DFT results

Q: What does SCAN+rVV10 give for gallium replacing tin in AgBiS4Sn (Imma) (1 in every 4 substituted) (remark: doubtful: it includes the strain energy of another functional's geometry)?
A: The ΔE_sub is 0.2 eV.

Task: estimate the PET-OMat-S (machine-learned potential) result for Rb substituting for Sr (site 2 of 2) in Sr3Ti2RuO9 (P-3m1) (1 in 6).
Answer: ΔE_sub 3.6 eV

Task: estimate the LDA result for nitrogen replacing phosphorus (site 3 of 3) in Al2In3P3Sb2 (Cm) (1 in every 9 substituted) (remark: doubtful: it includes the strain energy of another functional's geometry).
Answer: ΔE_sub 0.0 eV

Q: What does r²SCAN+SOC give for mercury replacing aluminum (next to 3 Ir, 2 Ni and 3 Rh) in Al3IrNiRh (P3m1) (1 in every 18 substituted) (remark: doubtful: it includes the strain energy of another functional's geometry)?
A: The ΔE_sub is 3.1 eV.

Q: What does PBEsol give for zinc replacing cobalt (3-fold site) in B6Co21Mn2 (Fm-3m) (1 in every 21 substituted)?
A: The ΔE_sub is 0.6 eV.

Q: What does r²SCAN give for antimony replacing germanium (site 3 of 5) in Ge11Sn (P31m) (1 in every 66 substituted) (remark: doubtful)?
A: The ΔE_sub is 0.5 eV.

Q: What does BEEF-vdW give for Hg substituting for In (next to 4 As) in In2Al5P2As5 (Cm) (1 in 6) (remark: doubtful)?
A: The ΔE_sub is 1.4 eV.

Task: estimate the PBEsol result for indium replacing manganese in F2MnS2Sr2 (P-4m2) (1 in every 4 substituted).
Answer: ΔE_sub 1.0 eV